Calculated properties

1. H interstitial near the Si(110) interface with SiO2, 7.5 Å into Si from interface 2, 2 Si bonds at q = +1, 1 Si bonds at q = -1: HSE06 (remark: one site in one model; a metastable level; this method missed its lab check) vertical level above valence band of Si (charge +1 to 0) 1.05 eV, relaxation energy after the vertical transition (charge +1 to 0) 0.09 eV, vertical level above valence band of Si (charge 0 to +1) 0.89 eV, relaxation energy after the vertical transition (charge 0 to +1) 0.08 eV, mass-weighted displacement ΔQ between the charge states (+1/0) 1.3 amu^½ Å
2. H interstitial near the interfaces of a HfO2/SiO2/Si(110) gate stack, 2.7 Å into the amorphous SiO2 from interface 4, the lower (110) face of Si against SiO2, bonded to 1 O at charge +1, bonded to 1 H at charge -1: HSE06 (remark: one site in one model; a metastable level; the defect moves or rebonds away from this site; its depth differs with its charge; this method missed its lab check; includes rebonding) vertical level above valence band of Si (charge 0 to +1) -0.13 eV, relaxation energy after the vertical transition (charge 0 to +1) 1.01 eV, mass-weighted displacement ΔQ between the charge states (+1/0) 4.8 amu^½ Å